Calculated properties

| Formula | System | Method | Remark | Adsorption energy, negative when adsorption is favourable [eV] |
|---|---|---|---|---|
| EtI adsorbed on α-cristobalite SiO2(101) with 2.4 OSiMe3 and 2.4 OH per nm² | adsorbed without dissociation, 0.61/nm² | ωB97M-V//r²SCAN+rVV10 | not checked against measurements; one of several forms of this termination | -0.49 |
| MeOH adsorbed on Si(111), with one Cl on each top Si atom | adsorbed without dissociation, 0.87/nm² | rev-vdW-DF2//r²SCAN+rVV10 | not checked against measurements | -0.18 |
| CF4 adsorbed on amorphous Al2O3 with 7.2 F per nm² | coverage 0.90 per nm², intact | rev-vdW-DF2//r²SCAN+rVV10 | not checked against measurements; one small patch, and a learned potential made the glass; the surface is metastable, as it has a lower form | -0.27 |